First-principles data

SiMe3Cl adsorbed on β-Si3N4(0001) with 6.0 NH2 and 6.0 NH per nm² (molecular adsorbate, areal density 0.67 nm⁻²) was studied in r2SCAN+rVV10 (remark: not checked against measurements), where its adsorption energy E_ads (negative = exothermic) equals -0.44 eV.
SiMe3(NEt2) adsorbed on Si(100)-(2×1), with one OH and one H on each dimer, and every OH on the same side of the row (molecular adsorbate, areal density 0.85 nm⁻²) was studied in RPBE-D3//r2SCAN+rVV10 (remark: not checked against measurements), where its adsorption energy E_ads (negative = exothermic) equals -0.77 eV.
RuH₂(PF₃)₄ adsorbed on CsCl-type RuSi(110) with Ru/Si termination was studied in optB88-vdW//rev-vdW-DF2 (remark: the same calculation in rev-vdW-DF2 missed its lab check), where its E_ads (negative if bound) equals -0.97 eV and its formation energy referenced to solid Ru and gas-phase HF, PH₃ and H₂ equals -9.23 eV.
BuOH adsorbed on bare RuO2(110) (coverage 0.85 per nm², intact) was studied in rev-vdW-DF2 (remark: the same calculation in r2SCAN+rVV10 missed its lab check), where its adsorption energy E_ads (negative = exothermic) equals -2.01 eV.
Within rev-vdW-DF2//r2SCAN+rVV10, SiH₄ on the (001) face of fluorinated monoclinic HfO₂ with 7.6 bridging F/nm² (molecular adsorbate, areal density 0.95 nm⁻²) (remark: not checked against measurements; one of several forms of this termination; the surface is metastable, as it has a lower form) is found to have an adsorption energy E_ads (negative = exothermic) of -0.36 eV.
Within rev-vdW-DF2, Co(CO)₄ on the Co/Si-terminated (110) surface of CoSi₂ (remark: this method missed its lab check; a pose with a barely broken bond is lower; some starts fell apart, so it may be short-lived) is found to have an E_ads (negative if bound) of -1.82 eV and a formation energy referenced to solid Co and gas-phase CH₄, H₂O and H₂ of 6.82 eV.
Within r2SCAN+rVV10, pyridine adsorbed on amorphous InGaZnO4 with 6.9 OH per nm² (coverage 0.86 per nm², intact) (remark: not checked against measurements; one small patch, and a learned potential made the glass; the surface is metastable, as it has a lower form; a bond of the surface opens) is found to have an adsorption energy E_ads (negative = exothermic) of -1.08 eV.
TiI₄ adsorbed on C54-TiSi₂(111) with Si termination was studied in rev-vdW-DF2 (remark: this method missed its lab check; some starts fell apart, so it may be short-lived), where its E_ads (negative if bound) equals -1.50 eV and its reaction energy of formation from solid titanium, gaseous HI and gaseous H₂ equals -5.99 eV.
Within ωB97M-V//r2SCAN+rVV10, PH₃ on clean Si₀.₅Ge₀.₅(100)-p(2×2) with buckled dimers (molecular adsorbate, areal density 0.82 nm⁻²) (remark: the same calculation in r2SCAN+rVV10 missed its lab check; one random arrangement of the alloy) is found to have an adsorption energy E_ads (negative = exothermic) of -1.24 eV.
Within rev-vdW-DF2, AlH(N(CH3)2)2 adsorbed on Al-terminated Al3Ta(110) (remark: this method missed its lab check) is found to have an E_ads (negative if bound) of -3.03 eV and a formation energy referenced to solid Al and gas-phase CH₄, NH₃ and H₂ of 0.62 eV.
Within ωB97M-V//r2SCAN+rVV10, atomic F adsorbed on fluorinated monoclinic ZrO2(001), with 7.5 bridging F per nm² (θ = 0.93 nm⁻²) (remark: not checked against measurements) is found to have an adsorption energy E_ads (negative = exothermic) of -1.97 eV and an E_ads (vs. ½ F₂) of -1.15 eV.
Within RPBE-D3//r2SCAN+rVV10, NbCl₅-adsorbed α-quartz SiO₂ (0001) surface, 9.7 geminal silanol groups/nm² (molecular adsorbate, areal density 0.70 nm⁻²) (remark: the same calculation in r2SCAN+rVV10 missed its lab check) is found to have an adsorption energy E_ads (negative = exothermic) of -0.66 eV.
Within vdW-DF2, SiMe2(NMe2)2 adsorbed on Ir(111), with a quarter layer of O in fcc hollows (2×2) (molecular adsorbate, areal density 0.98 nm⁻²) (remark: not checked against measurements) is found to have an adsorption energy E_ads (negative = exothermic) of -0.97 eV.
GaMe3 adsorbed on amorphous Al2O3 with 7.2 OH per nm² (molecular adsorbate, areal density 0.90 nm⁻²) was studied in RPA+rSE@PBEsol//r2SCAN+rVV10 (remark: not checked against measurements; one small patch, and a learned potential made the glass; the surface is metastable, as it has a lower form; a bond of the surface opens), where its adsorption energy E_ads (negative = exothermic) equals -1.29 eV.
Within optB88-vdW//rev-vdW-DF2, MoCl₄(ads) on Cl-precovered Mo(110) with an Cl areal density of 8.0 × 10^14 cm⁻² (supercell area of 1.12 nm²) (remark: the same calculation in rev-vdW-DF2 missed its lab check on clean surfaces; the layer rearranges into a higher form than its reference, and a lower one may exist; an adsorbed state may be short-lived) is found to have an E_ads (negative if bound) of -0.49 eV.
Within r2SCAN+rVV10, H2 adsorbed on θ-TaN(0001), with a full layer of NH in the places of the next N (coverage 1.12 per nm², intact) (remark: not checked against measurements; an idealized termination) is found to have an adsorption energy E_ads (negative = exothermic) of -0.06 eV.
Within rev-vdW-DF2, HfCl4 adsorbed on bare Re(0001) (coverage 0.95 per nm², intact) (remark: the same calculation in r2SCAN+rVV10 missed its lab check) is found to have an adsorption energy E_ads (negative = exothermic) of -2.22 eV.
AlMe2Cl adsorbed on hydroxylated hexagonal La2O3(0001), with 10.0 OH per nm² (molecular adsorbate, areal density 0.83 nm⁻²) was studied in ωB97M-V//r2SCAN+rVV10 (remark: not checked against measurements; one of several forms of this termination; counts from the monomer, though the vapour can be largely dimers; the surface is metastable, as it has a lower form), where its adsorption energy E_ads (negative = exothermic) equals -2.80 eV.
Within r2SCAN+rVV10//rev-vdW-DF2, AlClF₂(ads) on Al₃Ti(110) with Al termination (remark: the same calculation in rev-vdW-DF2 missed its lab check) is found to have an E_ads (negative if bound) of -2.42 eV and a formation energy referenced to solid Al and gas-phase HCl, HF and H₂ of -6.00 eV.
Within HSE06-D3//r2SCAN+rVV10, MeSH adsorbed on bare Ge(100), with buckled dimers (p(2×2)) (molecular adsorbate, areal density 0.78 nm⁻²) (remark: the same calculation in r2SCAN+rVV10 missed its lab check) is found to have an adsorption energy E_ads (negative = exothermic) of -1.15 eV.
Within r2SCAN+rVV10, NH₂ on an isolated monolayer of WSe₂ (molecular adsorbate, areal density 0.66 nm⁻²) (remark: not checked against measurements) is found to have an adsorption energy E_ads (negative = exothermic) of -0.20 eV.
HCl adsorbed on Ru(0001) was studied in rev-vdW-DF2 (remark: this method missed its lab check; some starts fell apart, so it may be short-lived), where its E_ads (negative if bound) equals -0.36 eV.
Within rev-vdW-DF2//r2SCAN+rVV10, H2 adsorbed on bare InP(110) (coverage 0.68 per nm², intact) (remark: the same calculation in r2SCAN+rVV10 missed its lab check) is found to have an adsorption energy E_ads (negative = exothermic) of -0.07 eV.
ZnMe2 adsorbed on bare RuAl(110) (molecular adsorbate, areal density 1.00 nm⁻²) was studied in rev-vdW-DF2 (remark: the same calculation in r2SCAN+rVV10 missed its lab check; at best metastable, as a reacted form is lower in r2SCAN+rVV10), where its adsorption energy E_ads (negative = exothermic) equals -1.45 eV.